Rb2PoSe4 (space group #12) was studied in r2SCAN+rVV10, where its electron effective mass m* equals 0.51 m_0. TaVCo2Sn2 (space group Pm) was studied in DFT (r2SCAN), where its formation energy relative to the convex hull equals 15 meV per atom, its cohesive energy E_c equals 4.93 eV/atom, its ρ equals 9.76 g/cm^3 and its formation enthalpy with spin-orbit coupling equals -0.160 eV/atom. Within DFT (r2SCAN), TaVRhPt (space group #47) is found to have a ħω_p of 4.09 eV, a √⟨v_F²⟩ of 4.14 ×10⁵ m/s, a ρ_0 × λ of 13.3 ×10⁻¹⁶ Ω m², a minimum plasma frequency of 3.66 eV, a largest principal plasma frequency of 4.30 eV and a resistivity scaling figure of merit ρλ for the best axis of 11.8 ×10⁻¹⁶ Ω m². Within DFT (r2SCAN), AuGa2 (space group Fm-3m) is found to have a ħω_p (intraband, unscreened) of 7.73 eV, a lowest volume plasmon energy E_p of 14.73 eV, a quasi-static Q_LSPR (−ε_1/ε_2) at 633 nm of 0.15, a total solar absorptance of an opaque surface of 27 %, a luminous transmittance of a 10 nm thick film of 16 % and a mean interband ε″ (800–2500 nm) of 29. Ba2Cu3ScO6 (space group P4/mmm) was studied in r2SCAN+U, where its total magnetic moment per atom equals 0.00 μ_B/atom. Within DFT (r2SCAN), SrCuO2(O2) (space group #2) is found to have a band gap pressure coefficient of -22.1 meV/GPa, a theoretical dE_g/d ln V of 1.29 eV, a theoretical volume deformation potential of the minimum direct band gap of 0.89 eV, a relative change in magnetic moment per unit volumetric strain, (dM/M)/(dV/V) of 2.47 and a bulk modulus (K) of 58.2 GPa. Within r2SCAN+rVV10, POF (space group P21) is found to have a volume of 15.2 Å³ per atom. Fe2O(PO4) (space group #15) was studied in r2SCAN+U shifted to the HSE06 gap, where its refractive index in the long-wavelength limit equals 2.49, its optical dielectric constant equals 6.20, its n at 589 nm equals 1.67, its Δn(λ → ∞) equals 0.787, its birefringence Δn at 589 nm equals 0.639 and its direct-transition absorption onset at α = 1 × 10⁴ cm⁻¹ equals 0.97 eV. TlOsH2Br8 (space group #12) was studied in r2SCAN+rVV10, where its minimum H–Br interatomic distance equals 1.46 angstrom, its minimum Os–Br interatomic distance equals 2.46 angstrom and its minimum Tl–Br interatomic distance equals 3.19 angstrom. LaFeO3 (space group Imma) was studied in r2SCAN+U, where its lanthanum electric field gradient (V_zz) equals -11.6 ×10²¹ V/m², its asymmetry parameter of the electric field gradient at La equals 0.69, its La quadrupolar coupling magnitude equals 57.6 MHz, its frequency of the uppermost La NQR line equals 11.7 MHz, its iron electric field gradient (V_zz) equals -1.02 ×10²¹ V/m² and its asymmetry parameter of the electric field gradient at Fe equals 0.20. Within r2SCAN+rVV10 shifted to the HSE06 gap, ordered RbMg0.5Zn0.5P (space group #72) is found to have a refractive index in the long-wavelength limit of 2.55, an optical dielectric constant of 6.52, a n at 589 nm of 2.85, a Δn(λ → ∞) of 0.127, a birefringence Δn at 589 nm of 0.218 and a direct-transition absorption onset at α = 1 × 10⁴ cm⁻¹ of 2.33 eV. Within DFT (r2SCAN), V6NiIr (space group #200) is found to have a theoretical band gap with SOC of 0.00 eV. Within DFT (r2SCAN), La7Ru2Ga2 (space group #44) is found to have a La 5d PDOS per atom integrated over occupied states of 2.1, a centre of gravity of the occupied La 5d states with respect to the Fermi energy of -1.59 eV, a La 4f PDOS per atom integrated over occupied states of 0.2, a centre of gravity of the occupied La 4f states with respect to the Fermi energy of -1.34 eV, a Ru 4d PDOS per atom integrated over occupied states of 7.4 and a centre of gravity of the occupied Ru 4d states with respect to the Fermi energy of -1.97 eV. Within r2SCAN+rVV10, In3ZrF7 (space group #1) is found to have a F 2p PDOS per atom integrated over occupied states of 5.5 and a VBM-referenced center of mass of the occupied F 2p partial DOS of -5.40 eV. Within DFT (r2SCAN), Ta4NiSi (space group I422) is found to have an absorptive part of the interband relative permittivity at 3 eV of 17 and an absorptive part of the interband relative permittivity at 5 eV of 10. RbGdO2 (space group R-3m) was studied in DFT (r2SCAN), where its Pugh's ductility index (B/G) equals 1.74, its longitudinal wave velocity equals 4.78 km s⁻¹, its transverse acoustic velocity equals 2.73 km s⁻¹, its mean sound speed equals 3.03 km s⁻¹, its Debye temperature equals 346 K and its κ_ph,min equals 0.84 W/mK. Within r2SCAN+rVV10, PbSbF7 (space group P-1) is found to have a bulk elastic modulus of 40 GPa. CsTmCdBr6 (space group #149) was studied in r2SCAN+rVV10, where its volume equals 39.0 Å³ per atom. C10H14B2CdCl4N2O4 (space group #2) was studied in r2SCAN+rVV10, where its elastic constant C45 equals 10.7 GPa, its elastic constant C46 equals -5.8 GPa and its elastic constant C56 equals -3.1 GPa. Pd2GaBi (space group #59) was studied in DFT (r2SCAN), where its absorptive part of the interband relative permittivity at 0.5 eV equals 54, its absorptive part of the interband relative permittivity at 0.75 eV equals 39, its absorptive part of the interband relative permittivity at 1 eV equals 36, its absorptive part of the interband relative permittivity at 1.25 eV equals 30, its absorptive part of the interband relative permittivity at 1.5 eV equals 28 and its absorptive part of the interband relative permittivity at 2 eV equals 17. NdB2C2 (space group #127) was studied in DFT (r2SCAN), where its reflectance dip wavelength equals 510 nm and its reflectance at the dip equals 19 %. Within DFT (r2SCAN), Ba2SrGe12O27 (space group C2) is found to have a mean Ba Bader volume of 25.3 Å^3, a mean Sr Bader volume of 19.1 Å^3, a mean Ge Bader volume of 7.1 Å^3 and a mean O Bader volume of 14.7 Å^3. Within DFT (r2SCAN), MgPtCuAu (space group #47) is found to have a volume of 14.9 Å³ per atom. Within DFT (r2SCAN), Sc2Zr2Ir3 (space group #166) is found to have a Zr quadrupolar coupling magnitude of 29.9 MHz and a frequency of the uppermost Zr NQR line of 8.96 MHz. Within DFT (r2SCAN), SrPdPtO6 (space group #149) is found to have an electron effective mass m* of 3.50 m_0. C4H11ClSi (space group #33) was studied in r2SCAN+rVV10 shifted to the HSE06 gap, where its direct-transition absorption onset at α = 1 × 10⁴ cm⁻¹ equals 6.88 eV, its theoretical energy difference ΔE (absorption onset minus band gap) equals 0.06 eV, its direct-transition absorption onset at α = 10 × 10⁴ cm⁻¹ equals 7.01 eV, its α_dir(589 nm) equals 0.00 per μm and its theoretical maximum power conversion efficiency of a 0.5 μm thick solar cell from direct absorption equals 0.0 %. KLiTcCl6 (space group #163) was studied in r2SCAN+rVV10, where its total magnetic moment per atom equals 0.00 μ_B/atom. Within r2SCAN+rVV10, InSiSe3 (space group #162) is found to have an in-plane (ab) electron effective mass of 0.15 m_0 and an electron effective mass along c of 0.19 m_0. Within DFT (r2SCAN), Ag2Au (space group #139) is found to have an average QTAIM charge of Ag of 0.11 e and an average QTAIM charge of Au of -0.23 e. Within DFT (r2SCAN), Sc(O2)(PO4) (space group #14) is found to have an E_f of -2.26 eV/atom. Within DFT (r2SCAN), Y4CuSe2S (space group #10) is found to have a hyperbolic window width of 0.00 eV and a mean interband ε″ (800–2500 nm) of 23. Within r2SCAN+rVV10, K2HfBr2Cl4 (space group C2/m) is found to have a potassium electric field gradient (V_zz) of 0.32 ×10²¹ V/m², an asymmetry parameter of the electric field gradient at K of 0.83, a K quadrupolar coupling magnitude of 0.467 MHz, a frequency of the uppermost K NQR line of 0.259 MHz, a hafnium electric field gradient (V_zz) of 9.77 ×10²¹ V/m² and an asymmetry parameter of the electric field gradient at Hf of 0.19.